Simulation summary

With r²SCAN molecular dynamics, we obtain for a knocked-on nitrogen atom in disilicon dinitride oxide (Si2N2O) (sinoite structure, axes c < b < a, PKA bonded to 3 Si, 200-atom supercell, 0 K, recoil about 3° off [-100] and 76° from the nearest bond direction, impact parameter 0.2 Å to the N atom 3.9 Å ahead, single trajectory at 18.8 eV PKA energy) a PKA displacement magnitude Δr(t = 294.37 fs) of 2.66 Å. Calculations on a knocked-on nitrogen atom in boron nitride (BN) (space group F-43m, no. 216) (struck atom bonded to 4 B, 29.7 eV transferred, single event, 184 atoms per cell, 0 K, initial momentum ~3° off [100] and 52° off the direction to a bonded atom, N lying 3.6 Å downrange at a lateral offset of 0.2 Å) with r²SCAN molecular dynamics yield a PKA displacement magnitude Δr(t = 26.95 fs) of 2.61 Å, a PKA displacement magnitude Δr(t = 39.63 fs) of 3.02 Å, a PKA displacement magnitude Δr(t = 58.65 fs) of 3.25 Å, a PKA displacement magnitude Δr(t = 87.87 fs) of 2.73 Å and a PKA displacement magnitude Δr(t = 131.21 fs) of 3.04 Å. Calculations on a knocked-on aluminum atom in aluminum nitride (AlN) (space group P63mc, no. 186) (one trajectory in a 192-atom wurtzite supercell at 0 K, primary knock-on atom bound to 4 N and given 106 eV of kinetic energy, impulse approx. 3° from [0001] and 3° from aiming at a bonded neighbour, launch line offset 0.1 Å from the N atom 1.9 Å ahead) with r²SCAN molecular dynamics yield a PKA displacement magnitude Δr(t = 3.28 fs) of 0.87 Å, a PKA displacement magnitude Δr(t = 5.07 fs) of 1.21 Å, a PKA displacement magnitude Δr(t = 7.03 fs) of 1.41 Å, a PKA displacement magnitude Δr(t = 10.82 fs) of 1.65 Å, a PKA displacement magnitude Δr(t = 16.02 fs) of 1.89 Å and a PKA displacement magnitude Δr(t = 23.92 fs) of 2.08 Å. Calculations on a knocked-on phosphorus atom in gallium phosphide (GaP) (space group F-43m, no. 216) (one simulation of a primary knock-on atom with 4 bonds to gallium, 0 K cell of 144 atoms, launched with 11.9 eV roughly 3° off [111] and 68° from head-on toward a bonded neighbor, launch line passing 2.0 Å from the gallium atom 4.0 Å ahead) with r²SCAN molecular dynamics yield a PKA displacement magnitude Δr(t = 435 fs) of 3.73 Å and a PKA displacement magnitude Δr(t = 651.94 fs) of 3.46 Å. Calculations on a knocked-on silicon atom in silica (SiO2) (alpha-quartz phase, 4 bonds to oxygen, simulation cell of 180 atoms at 0 K, initial velocity roughly 3° from [0001] and 42° from head-on to a bonded neighbour, O atom 4.3 Å forward along that line and 0.9 Å off it, one run with recoil energy 46.9 eV) with r²SCAN molecular dynamics yield a PKA displacement magnitude Δr(t = 414.99 fs) of 4.97 Å.